| formula | theory | remark | migration energy of the substitutional magnesium–ruthenium vacancy complex along [1-100] [eV] | migration energy of the substitutional magnesium–ruthenium vacancy complex along [11-2-6] [eV] |
|---|---|---|---|---|
| Mg transport along the (11-21)/[1-100] symmetric tilt grain boundary in hexagonal close-packed Ru | RPBE | the same calculation in r2SCAN missed its lab check | 1.50 | 1.50 |